{"compound": "CdHgSeTe", "space_group": "No. 6", "system": "+0.8% strain applied along the [001] axis", "method": "HSE06", "volume [Å³/atom]": 32}
{"compound": "FeAsF6", "space_group": "No. 148", "method": "r2SCAN+rVV10", "remark": "not the ground state", "formation energy [eV/atom]": -2.3}